Calculated properties

According to r2SCAN and r2SCAN+rVV10, vacancy-ordered double perovskite rubidium hexabromopalladate has a high-frequency relative permittivity of 4.95, an ionic permittivity of 2.55, a refraction index of 2.23, a linear birefringence of 0.000, a R (below E_g) of 0.144 and an electronic polarizability α_e of 37.2 Å³ per formula unit.

According to hybrid DFT (HSE06), cubic perovskite caesium calcium bromide (Pm3̄m, no. 221) has a high-frequency relative permittivity of 2.87, a refraction index of 1.69, a linear birefringence of 0.000, a R (below E_g) of 0.066 and an electronic polarizability α_e of 16.6 Å³ per formula unit.

At the r2SCAN and r2SCAN+rVV10 level, trigonal Mg₅TeSe₄ (P3m1, no. 156) shows a high-frequency relative permittivity of 4.43, an ionic permittivity of 2.48, a refraction index of 2.10, a linear birefringence of 0.020, a R (below E_g) of 0.127 and an electronic polarizability α_e of 34.9 Å³ per formula unit.

According to DFT (r2SCAN), cubic barium holmium tantalate (Fm3̄m, no. 225) (remark: has imaginary modes) has a high-frequency relative permittivity of 4.27, a refraction index of 2.07, a linear birefringence of 0.000, a R (below E_g) of 0.121, an electronic polarizability α_e of 18.7 Å³ per formula unit and a highest polar longitudinal optical phonon frequency of 696 cm-1.